{"compound": "LiCaTa₂O₆F", "space_group": "#74", "method": "HSE", "calculated smallest direct band-gap energy Eg,dir [eV]": 5.70}
{"compound": "Ca₃In₄Sn (001)", "space_group": "#63", "method": "r²SCAN+rVV10", "surface energy γ [J m-2]": 0.74}
{"compound": "HgGa₄As₄Se", "space_group": "#160", "system": "start: r²SCAN", "method": "G0W0 from r²SCAN", "smallest vertical quasi-particle gap at the G₀W₀ level with an r²SCAN reference [eV]": 0.99, "lowest direct bandgap relative to the fundamental bandgap (one-shot GW from r2SCAN) [eV]": 0.00}
{"compound": "Y4MnS7", "space_group": "Cm", "method": "HSE", "calculated energy band gap [eV]": 1.82}
{"compound": "Lu₂CoGa₈", "space_group": "#123", "system": "wavelength: 633, thickness: 10", "method": "r²SCAN, for the best-conducting or the mean polarisation", "remark": "above a zero of ε1 at 1.38 eV that is too damped to count", "lowest plasmon energy for the electric field along the most conductive direction or averaged over directions [eV]": 14.99}
{"compound": "La₂IrO₆", "space_group": "#14", "method": "HSE", "calculated smallest direct band-gap energy Eg,dir [eV]": 2.02}
{"compound": "ZnGaAsS", "space_group": "#160", "system": "temperature: 300, mass of: S, mass: 79.3", "method": "Boltzmann equation in r²SCAN, with S's mass set to 79.3", "directionally averaged κL at room temperature from the r2SCAN phonon BTE with one element's mass altered [W/m·K]": 16.54, "maximum directional κL at room temperature from the r2SCAN phonon Boltzmann transport equation with one element's mass modified [W/m·K]": 16.76, "r2SCAN BTE phonon thermal conductivity κph in the direction of poorest heat conduction at room temperature, with one element assigned a different mass [W/m·K]": 16.09, "κL,max/κL,min at room temperature (r²SCAN, BTE, mass of one element modified)": 1.04, "r2SCAN BTE isotope-pure κph at room temperature, averaged over directions, with one element assigned a different mass [W/m·K]": 16.93, "mean relative phonon linewidth at room temperature (BTE, r2SCAN, one element's mass changed) [%]": 0.92}
{"compound": "Cu2MnAl Heusler alloy", "space_group": "Fm-3m", "method": "r²SCAN", "degree of cancellation of the positive thermal expansivity contribution by negative-γ phonon modes at room temperature (r2SCAN meta-GGA) [%]": 0.00, "fully quasi-harmonic mean linear thermal expansivity at room temperature computed with r2SCAN [10⁻⁶/K]": 15.6}
{"compound": "CuPS", "space_group": "#62", "method": "HSE", "calculated smallest direct band-gap energy Eg,dir [eV]": 0.74}
{"compound": "Li₅ReN₄", "space_group": "#59", "method": "r²SCAN+rVV10", "bulk modulus [GPa]": 78}
{"compound": "Cs2ZnSnTe4", "space_group": "I-42m", "system": "temperature: 300, grain: 20", "method": "Boltzmann equation in PET-MAD, on a structure that the potential relaxed and DFT didn't", "mean LTC in 20 nm grains at room temperature from Boltzmann transport calculations using a machine-learned force field [W/m·K]": 0.62}
{"compound": "HfMoSi", "space_group": "#62", "method": "the Boltzmann equation for a metal (on r²SCAN's electron-phonon coupling, with PBEsol's spin-orbit correction)", "electron mean free path λ (300 K) [nm]": 6.4, "resistivity due to electron-phonon scattering at room temperature [μΩ·cm]": 41.02, "electrical resistivity of a square nanowire 8 nm wide at room temperature (r2SCAN, with any SOC correction) [μΩ·cm]": 61.7, "Drude momentum relaxation time of electrons at room temperature in r2SCAN, with any spin-orbit coupling correction included [fs]": 14.6, "resistivity anisotropy ρ_max/ρ_min (r2SCAN, with any spin-orbit correction)": 1.28, "phonon-limited resistivity at room temperature along the most conductive direction (r2SCAN, with any spin-orbit correction) [μΩ·cm]": 37.33}
{"compound": "CsHg2Cl5", "space_group": "P21/m", "method": "r²SCAN+rVV10", "ΔEf [eV per atom]": -1.26}
{"compound": "LaSbO₄ (012)", "space_group": "#14", "method": "r²SCAN", "surface energy γ [J m-2]": 1.06}
{"compound": "Ga₄GeSb₂Te", "space_group": "#121", "method": "HSE06 with spin-orbit coupling where it matters, over all directions", "electron band mass [m_e]": 0.14}
{"compound": "TbFe₆Ge₆", "space_group": "#63", "method": "r²SCAN+DMFT at 600 K with a fixed double counting, paramagnetic, with an assumed rate for phonons", "ρ(T = 600 K) calculated within DMFT [μΩ·cm]": 117}
{"compound": "MgCd₂S₃", "space_group": "#36", "method": "HSE", "calculated smallest direct band-gap energy Eg,dir [eV]": 2.98}
{"compound": "Nb₂Ni₃Ga (202̄3)", "space_group": "#194", "method": "r²SCAN", "surface energy γ [J m-2]": 2.42}
{"compound": "Mn2As", "space_group": "P4/nmm", "method": "r²SCAN", "bulk modulus [GPa]": 75}
{"compound": "CaGd2O4", "space_group": "Pnma", "method": "r²SCAN", "bulk modulus [GPa]": 97}
{"compound": "double perovskite Sr₂AlNbO₆", "method": "r²SCANh", "calculated smallest direct band-gap energy Eg,dir [eV]": 4.37, "D_calc [g cm⁻³]": 5.54, "formation energy with respect to competing phases [meV per atom]": -49}
{"compound": "MoCr₂", "space_group": "#227", "method": "r²SCAN+rVV10", "modulus of rigidity (G) [GPa]": 62, "elastic modulus [GPa]": 174}
{"compound": "Ta₃AlC₂ MAX phase", "method": "r²SCAN", "ΔEf [eV per atom]": -0.65}
{"compound": "Mg₂CdZn₂Se₅", "space_group": "#44", "method": "r²SCAN+rVV10", "cell volume per atom [A^3/atom]": 25.0}